DFT results

Mg4Ru2GeSi in P-6m2 was studied in r2SCAN, where its theoretical E_gap equals 0.00 eV.
Within GW (G0W0@r²SCAN), orthorhombic GeO (germanium(II) oxide) in #57 is found to have a theoretical E_gap of 3.58 eV.
CuGeF5 in Immm was studied in HSE06, where its theoretical E_gap equals 1.54 eV.
Within HSE06, triclinic C15H12N4O4S in #2 is found to have a theoretical E_gap of 2.83 eV.
triclinic SrAgHF6 in #2 was studied in r2SCAN, where its theoretical E_gap equals 2.25 eV.
Within r2SCAN, AgMgRuF6 in P-31c is found to have a theoretical E_gap of 0.78 eV.
Within HSE06, monoclinic Ag2Tl2Se3S in #5 is found to have a theoretical E_gap of 0.15 eV.
Within r2SCAN, orthorhombic WBi2YO8 in #65 is found to have a theoretical E_gap of 0.00 eV.
Within r2SCAN, hexagonal ZnCu6Pd in #187 is found to have a theoretical E_gap of 0.00 eV.
Within r²SCAN+U, orthorhombic WKF6 in #71 is found to have a theoretical E_gap of 1.98 eV.
Within r2SCAN, triclinic CsCO2N4 in #2 is found to have a theoretical E_gap of 1.66 eV.
Within r2SCAN, tetragonal FeMg3Sc4 in #123 is found to have a theoretical E_gap of 0.00 eV.
Within HSE06, RhTe in P21/c is found to have a theoretical E_gap of 0.00 eV.
monoclinic Au2Cs6H3Cl in #12 was studied in HSE06, where its theoretical E_gap equals 1.68 eV.
monoclinic IrSb3S6 in #11 was studied in HSE06, where its theoretical E_gap equals 1.27 eV.
triclinic C12H8Cl2N2O5 in #2 was studied in HSE06, where its theoretical E_gap equals 2.44 eV.